Computed values

ωB97X-D3(BJ) predicts that the gas-phase protolysis Ir(acac)(cod) + N2H4 → Ir(NH2NH)(cod) + Hacac (Hacac: acetylacetone (enol), acac: acetylacetonate, cod: 1,5-cyclooctadiene) has a Ir-O distance (reacting bond in the first reactant) of 2.06 Å, a Ir-O Mayer bond order (reacting bond in the first reactant) of 0.87, a Hirshfeld charge on the Ir in the first reactant of 0.20 e, a H-N distance (reacting bond in the second reactant) of 1.02 Å and a H-N Mayer bond order (reacting bond in the second reactant) of 0.99.